Simulation summary

orthorhombic ordered RbLi2P0.5Sb0.5 (space group Pmm2) / r2SCAN (remark: without LO-TO splitting) / top optical phonon: 455 cm-1
tetragonal BaZrCu (space group P4/nmm), in the unit cell of BaZrPt / r2SCAN / density of states within about 0.2 eV of the Fermi level: 1.124 states/eV per atom / Drude plasma energy (mean over directions): 2.985 eV / Drude plasma energy (in the basal plane): 3.361 eV / resistivity times mean free path, ρλ (mean over directions): 16.04 10⁻¹⁶ Ω m² / resistivity times mean free path, ρλ (in the basal plane): 12.54 10⁻¹⁶ Ω m² / resistivity times mean free path, ρλ (along c): 36.15 10⁻¹⁶ Ω m²